amorphous InGaZnO4, In atom (neighbours O at 2.04, 2.11 and 2.12 Å; H at 1.71 Å; nearest metal In at 3.23 Å; 1.71 Å from the defect) at an O vacancy holding one H (charge -1; as H on metal; the missing O was bonded to 3 In and 1 Zn; nearest metals Zn at 1.6 Å, In at 1.9 Å, In at 2.4 Å, In at 2.4 Å and Ga at 3.5 Å) | LAK on r²SCAN geometries (remark: such values missed their lab check, which had only other elements; a learned potential made the glass; metals trap two of the electrons, and in HSE06 such forms are almost never as stable as charge +1) | ¹¹⁵In NMR quadrupolar coupling parameter C_Q -399 MHz | asymmetry parameter of the nuclear quadrupole interaction 0.63